Task: estimate the DFT (PBEsol) result for ZnV2O6 (C2) (+1% uniaxial strain along [001]).
Answer: average electron effective mass 3.24 m_e

Q: What does DFT (PBEsol) give for RuCo2NiSi8 (Cmmm)?
A: The density of states N(E) averaged over approximately E_F ± 0.4 eV is 0.333 states/eV per atom.

Task: estimate the HSE06@PBE result for Ge3N4 (I-43d).
Answer: computed smallest valence-to-conduction band gap at the same k-point 3.001 eV

Q: What does DFT (PBEsol) give for cubic Laves phase ZrFe2?
A: The formation enthalpy is -0.33 eV per atom.
As measured, it has a formation enthalpy of -75 kJ/mol.